Simulation summary

We ran r2SCAN on intermetallic Co2Pt5Ni3 (C2/m) (remark: without LO-TO splitting) and found that its highest Γ-point phonon frequency is 239 cm⁻¹.
When the yttrium copper aluminum germanide Y3CuAl3Ge2 (P-62m) is calculated with PBEsol (remark: without LO-TO splitting), the highest Γ-point phonon frequency is 311 cm⁻¹.
We ran r2SCAN on the iron silicide Fe11Si (Cmmm) (remark: doubtful; without LO-TO splitting) and found that its highest Γ-point phonon frequency is 351 cm⁻¹.
We ran PBEsol on LaTiAlGe2 (I-4m2) (remark: without LO-TO splitting) and found that its highest Γ-point phonon frequency is 305 cm⁻¹.
We ran PET-OMat-S (machine-learned potential) on intermetallic Hf5Fe4Ga (P4/mmm) (remark: without LO-TO splitting) and found that its highest Γ-point phonon frequency is 228 cm⁻¹.
We ran PBEsol on intermetallic Ti6IrCo (I4/mmm) (remark: without LO-TO splitting) and found that its highest Γ-point phonon frequency is 280 cm⁻¹.
We ran MACE-MPA-0 (machine-learned potential) on intermetallic BaPt2Al2 (P4/nmm) (remark: without LO-TO splitting) and found that its highest Γ-point phonon frequency is 273 cm⁻¹.
We ran MACE-MPA-0+D3(BJ) (machine-learned potential) on ordered Sn0.5Ge0.25Si0.25O2 (Imm2) (remark: without LO-TO splitting) and found that its highest Γ-point phonon frequency is 825 cm⁻¹.